Q: What does a collision-limit estimate on CCSD(T)//PBE0-D3(BJ) give for the gas-phase reaction [GaFCl2]2 → 2 GaFCl2 (remark: not checked against measurements)?
A: The log10 of an upper bound on the high-pressure rate constant in s⁻¹ at 200 °C is 1.7, the log10 of an upper bound on the high-pressure rate constant in s⁻¹ at 300 °C is 4.8 and the log10 of an upper bound on the high-pressure rate constant in s⁻¹ at 400 °C is 7.0.